DFT results

crystal & symmetry & case & method & remark & result & measured \\
\hline
Ta$_6$Mo & I4/mmm & -1.5% (110) biaxial strain & r²SCAN & - & lattice parameter a 3.270 Å; unit cell dimension c 22.88 Å; density 16.05 g/cm^3; ⟨d$_{NN}$⟩ 2.786 Å; shortest center-to-vertex distance in the Mo coordination polyhedron 2.755 Å; longest Mo bond length in the first coordination shell 2.816 Å & - \\
Cd6S5Te & C2 & - & vdW-DF-cx & doubtful: it includes the strain energy of another functional's geometry & formation energy from the elements -0.6 eV atom⁻¹ & - \\
1T-VTe2 & P-3m1 & spins ferromagnetic & rev-vdW-DF2 & - & density of states N(E) averaged over approximately E$_F$ ± 0.4 eV 0.856 states/eV per atom; spin polarization near the Fermi level 21.65 %; max. atomic spin moment m$_s$ 0.787 Bohr magnetons & - \\
Ag$_6$ZnGa & P$\bar{6}$m2 & - & SOGGA11 & - & formation energy from the elements 0.0 eV atom⁻¹ & - \\
OsNi$_4$ & Immm & - & r²SCAN & - & average volume per atom 11 Å³ per atom & - \\
YMn3Al9 & C2/m & - & HSE06 & doubtful: it includes the strain energy of another functional's geometry & formation energy from the elements 0.1 eV atom⁻¹ & - \\
CrPt$_3$ & I4/mmm & ↑↑ spin arrangement & PBEsol & - & net magnetization 0.5 μB per atom & CrPt3 (Cu3Au type, Pm-3m): saturation moment per atom = 0.545 μB (0 K, ordered state) \\
Hf$_3$SnSe$_7$Te & P3m1 & - & HSE06 & doubtful: it includes the strain energy of another functional's geometry & formation energy from the elements -1.2 eV atom⁻¹ & - \\
Sr$_2$RuPd$_3$Ga$_4$ & P$\bar{4}$m2 & - & r²SCAN & - & density 7.386 g/cm^3; ⟨d$_{NN}$⟩ 2.686 Å; lattice parameter a 4.360 Å; unit cell dimension c 10.34 Å; mean distance between the ruthenium site and the 4 closest atoms 2.502 Å & - \\
MgSc$_2$Ru & P4/mmm & - & PBEsol & - & stiffness matrix element C13 51.73 GPa; stiffness matrix element C33 67.39 GPa; stiffness matrix element C44 50.04 GPa; ν$_H$ 0.272; longitudinal wave speed c$_L$ in a polycrystal 5.203 km s⁻¹; aggregate shear-wave velocity V$_S$ 2.910 km s⁻¹ & - \\
ZrMn$_4$In & F$\bar{4}$3m & ↑↑ spin arrangement & HSEsol & - & theoretical energy band gap 0.0 eV & - \\
RuVCoGa & F$\bar{4}$3m & - & LDA & - & density of states N(E) averaged over approximately E$_F$ ± 0.2 eV 1.051 states/eV per atom; average Fermi velocity 1.747 10⁵ m/s; spin polarization near the Fermi level 56.22 %; max. atomic spin moment m$_s$ 0.537 Bohr magnetons & - \\